Formula & Space group & Functional & Result \\
\hline
tetragonal Ti$_2$Ge & #139 & DFT-r2SCAN & magnetic moment per atom 0.0 μB per atom \\
trigonal Ag$_4$CdAl$_3$ (10$\bar{1}$1) surface & #156 & DFT-PBEsol & surface formation energy 0.9 J m⁻² \\